Simulation summary

1. InSb₃Te₆ in #160, I_Te (site 2 of 6), substituted fraction x = 1/24: DFT (r2SCAN) (remark: doubtful) density of states N(E) averaged over approximately E_F ± 0.4 eV 0.175 states/eV per atom
2. AlCu in #194: DFT (PBE) density of states N(E) averaged over approximately E_F ± 0.4 eV 0.251 states/eV per atom
3. NbMoN₂ in #187, W_Nb, substituted fraction x = 1/8: r2SCAN+SOC density of states N(E) averaged over approximately E_F ± 0.4 eV 0.420 states/eV per atom
4. NbWSSe₃ in #25, neutral V_W (next to 2 S and 4 Se), 24-site supercell: DFT (r2SCAN) density of states N(E) averaged over approximately E_F ± 0.4 eV 0.428 states/eV per atom
5. La3Sn in Pm-3m, Bi substituting for Sn, 1 in 8: DFT (PBE) density of states N(E) averaged over approximately E_F ± 0.4 eV 1.201 states/eV per atom
6. In₂GaAs₂Sb in #156, Sn_In (next to 4 As), 25% Sn-doped: PBE+rVV10L density of states N(E) averaged over approximately E_F ± 0.4 eV 0.204 states/eV per atom
7. ordered PtGe₀.₅Si₀.₅ in #11, Bi_Si, substituted fraction x = 1/8: DFT (PBEsol) density of states N(E) averaged over approximately E_F ± 0.4 eV 0.284 states/eV per atom
8. hcp Al: PW91 (remark: doubtful) density of states N(E) averaged over approximately E_F ± 0.4 eV 0.480 states/eV per atom
9. MoAlSi in P3212, Zn substituting for Al, 1 in 9: DFT (LDA) density of states N(E) averaged over approximately E_F ± 0.4 eV 0.425 states/eV per atom
10. CoNi₃Si₈ in #69: DFT (PBE) density of states N(E) averaged over approximately E_F ± 0.4 eV 0.208 states/eV per atom
11. FeB-type LaSi: DFT (LDA) density of states N(E) averaged over approximately E_F ± 0.4 eV 0.815 states/eV per atom
12. ordered Hf₀.₂₅Zr₀.₂₅Ti₀.₅Si₂ in #8, Ta_Ti, 12.5% Ta-doped: DFT (r2SCAN) density of states N(E) averaged over approximately E_F ± 0.4 eV 0.291 states/eV per atom
13. CsBi2 in Fd-3m, Sb substituting for Bi, 25% Sb: DFT (PBEsol) (remark: doubtful) density of states N(E) averaged over approximately E_F ± 0.4 eV 0.591 states/eV per atom
14. Sn₂Si₄C₅Ge in #8, B_Si (site 3 of 4), 25% B-doped: SCAN (remark: doubtful) density of states N(E) averaged over approximately E_F ± 0.4 eV 0.057 states/eV per atom
15. PtNiSi in Imm2, Co substituting for Ni, under +3% of biaxial strain in the (110) plane, 1 in 8: DFT (PBEsol) density of states N(E) averaged over approximately E_F ± 0.4 eV 0.399 states/eV per atom
16. LiFeP in P4/nmm: PBE+U density of states N(E) averaged over approximately E_F ± 0.4 eV 0.447 states/eV per atom